{"formula": "Ge1 Ti1 Zr1", "sg": "I4/mmm", "xc": "DFT-r2SCAN", "formation energy per atom [eV/atom]": -0.83}
{"formula": "Pb1 Se3", "sg": "P2₁/m", "xc": "optB86b-vdW", "formation energy per atom [eV/atom]": -0.19}